RhIr2, slab cut parallel to the (001) plane, film thickness ~11 Å | v2-sregTM | density of states within about 0.2 eV of the Fermi level 1.123 states/eV per atom
SnSi2Ge3 (P2_1), neutral Sn_Ge (next to 1 Si and 3 Sn), vs. pure elements, 24 atoms/cell | PET-OMat-S (machine-learned potential) | formation energy 0.51 eV
laitakarite (Bi4Se3) (R-3m), vanadium-on-Bi substitution (3-fold site), 1 of 16 replaced | rVV10 (remark: doubtful) | substitution energy 2.16 eV
CuIrLa2Mg4 (Amm2), neutral Ir_i, supercell of 24 atoms | r2SCAN+D3(BJ) | density of states within about 0.4 eV of the Fermi level 0.529 states/eV per atom
NbTbBa2O6 (I4/m), (100) surface, t_film = 11.9 Å | GGA-PBEsol | mean distance to the nearest neighbour 2.113 Å | distance between the film's outermost nuclei 10.91 Å | shortest distance between two atoms 1.835 Å
RbTi5Se8 (C2/m), neutral Se vacancy (site 1 of 4), 28-atom cell | HISS | density of states within about 0.4 eV of the Fermi level 0.272 states/eV per atom
Ni2PdTi3 (P4/mmm), (101) surface, t_film = 10.8 Å | GGA-PBEsol | theoretical band gap 0.00 eV
Cu2Mg2Ca (C2/m), (001) surface, t_film = 10.0 Å | HSE12s | density of states within about 0.2 eV of the Fermi level 0.411 states/eV per atom
Zn5Mg2S7 (R3m), Li_Zn (site 5 of 5), 1 of 15 replaced | PET-OMat-S+D3(BJ) (machine-learned potential) | substitution energy 0.02 eV
SnPdBa (P2_13), neutral H_i, vs. pure elements, 24 atoms/cell | vdW-DF3-opt2 (remark: doubtful: it includes the strain energy of another functional's geometry) | formation energy -0.15 eV
Ag3PTe4 (Pmn21), (100) surface, 13.0 Å film | SOGGA (remark: doubtful: it includes the strain energy of another functional's geometry) | surface energy 0.25 J/m²
Ru2PuSi2 (I4/mmm) | mBEEF | net magnetic moment 1.06 μB per atom
Mg3BN3 (P4/mmm), (110) surface, 8.7 Å film | HISS | electron affinity 2.53 eV
VMo2Se2Te4 (P3m1) | rVV10 (remark: doubtful: the moment doesn't fit the electron count, so bands are partly filled on this k-mesh) | theoretical gap between filled and empty levels 0.000 eV
Co2BiO6 (P-31m) | HISS | theoretical band gap 0.00 eV
ordered Mg0.2Zn0.8Rh (P4/mmm) | PET-OMAD-S (machine-learned potential) (remark: without LO-TO splitting) | highest zone-center phonon frequency 313 cm⁻¹
ReSSe (I-4m2), neutral H_i, vs. pure elements, 24 atoms/cell | r2SCAN meta-GGA | formation energy 1.27 eV
V10Si6C (P-31m) | r2SCAN meta-GGA | density of states within about 0.4 eV of the Fermi level 0.657 states/eV per atom
Mo2SeTe3 (P2/m), sheet, 1 layer | rVV10 | mean electron effective mass 0.66 electron masses
NiSr2Si3 (Pmm2), neutral Vac_Si (next to 2 Ni and 1 Si), supercell of 24 atoms | MS1 | density of states within about 0.4 eV of the Fermi level 0.378 states/eV per atom
Sr3Al2O6 (I4/mmm), (101) surface, 11.0 Å film | HSE06 hybrid DFT | surface energy 0.93 J/m²
CaSiF6 (Fm-3m), neutral Vac_Si, vs. pure elements, 32 atoms/cell | r2SCAN+D3(BJ) (remark: doubtful: it includes the strain energy of another functional's geometry) | formation energy 22.51 eV
ZrIrGa5 (P4/mmm), Ge substituting for Ga (12-fold site), 1 in 20 | SevenNet-l3i5 (machine-learned potential) | substitution energy 0.37 eV
AlTa6Ge (Pm-3), Si_Al, 1 of 4 replaced | r2SCAN meta-GGA | density of states within about 0.4 eV of the Fermi level 0.960 states/eV per atom
PbIn7O12 (P1), small pair separation | HSE06 hybrid DFT (remark: doubtful: it includes the strain energy of another functional's geometry) | interaction energy of the pair (negative for attraction) -0.896 eV
Pd3Sr2Ge (R-3m), neutral Pd_Ge, vs. pure elements, 24 atoms/cell | GGA-PBEsol | formation energy 0.14 eV
SrCaSi4 (I-4m2), Na substituting for Ca, 1 in 5 | PET-OMat-S (machine-learned potential) | substitution energy 1.48 eV
ordered GaP0.875As0.125 (P3m1) | sX-LDA | theoretical widest gap near the Fermi level 1.504 eV | theoretical gap between filled and empty levels 1.504 eV
Ga5InN5Sb (P3m1), neutral Vac_Ga (site 3 of 5), supercell of 36 atoms | r2SCAN meta-GGA | mean outward shift of the defect site's first shell of neighbours 0.314 Å | largest shift of a host atom 0.431 Å
LiH3Si2O6 (Fdd2) | MACE-MPA-0 (machine-learned potential) | formation energy -2.22 eV per atom
β-HCoO2, (10-10) surface, t_film = 8.2 Å | HISS (remark: doubtful: it includes the strain energy of another functional's geometry) | surface energy 3.41 J/m²
Zr3C2N (P-3m1), (10-10) surface, t_film = 8.5 Å | r2SCAN meta-GGA | work function 4.12 eV